Calculated properties

With DFT-PBE, we obtain for a neutral C-on-Si antisite defect in SnSi3CGe3 (R3m, rhombohedral) (cell size N_atoms = 32) a largest shift of a host atom of 0.428 Å.

Calculations on CsRbH2 (R-3m, rhombohedral) with PBE+D3(BJ) yield a calculated band gap of 2.51 eV.

With LAK, we obtain for RbSn4P3O12 (F-43c, cubic) a mean electron effective mass of 1.13 electron masses.

Calculations on TiCu (P-6m2, hexagonal) with DFT-PBE yield a lattice constant a of 2.713 Å, a lattice constant c of 4.565 Å, a density of 6.357 g/cm³, a mean distance to the nearest neighbour of 2.713 Å and a shortest distance between two atoms of 2.713 Å. As measured, TiCu (amorphous) has a density of 6.25 g/cm³.

With HSE06@PBE, we obtain for the (100) K2HgO2 surface (I4/mmm, tetragonal) (3.9 Å thin film) a calculated band gap of 3.24 eV.

With vdW-DF-cx, we obtain for Lu substituting for Ta in TaNbSSe3 (P3m1) (1 in 4) a density of states within about 0.4 eV of the Fermi level of 0.571 states/eV per atom.

Calculations on MgPb2 (P-6m2) with DFT-PBEsol yield a density of states within about 0.2 eV of the Fermi level of 0.485 states/eV per atom.

With rSCAN, we obtain for the (001) rock salt lead(II) selenide surface (Fm-3m, cubic) (6.2 Å thin film) a surface energy of 0.17 J/m².

Calculations on GaAlAsSb (P3m1, trigonal) with DFT-PBEsol (remark: doubtful: the gap is so narrow that the bands may be inverted) yield a mean electron effective mass of 0.11 electron masses.

With DFT-HSE06, we obtain for the (010) CdZnO2 surface (Cm, monoclinic) (5.1 Å thin film) an ionization potential of 6.68 eV.

Calculations on a freestanding sheet of Sn2SeS3 (P-3m1, trigonal) (2-layer stack) with PBE+D3(BJ) yield a mean distance to the nearest neighbour of 2.612 Å, a height between the outermost atoms of 9.166 Å and a mean spacing of the layers of 5.891 Å.

Calculations on the (001) surface of CuP2 (P21/c) (3.4 Å film) with DFT-PBEsol yield a surface energy of 1.04 J/m².

Calculations on a freestanding sheet of r-boron nitride (3-layer stack) with DFT-PBEsol (remark: doubtful) yield an ionization potential of 5.66 eV.

Calculations on the (001) surface of SnGeO4 (I41/a) (8.0 Å film) with DFT-PBEsol yield an electron affinity of 6.62 eV.

Calculations on Si3Ge (Fmm2, orthorhombic) with DFT-r2SCAN yield a volume of 21.9 Å³ per atom.

With DFT-PBE, we obtain for the (100) surface of RbO (Immm) (12.5 Å film) (remark: doubtful: it includes the strain energy of another functional's geometry) a surface energy of 0.38 J/m².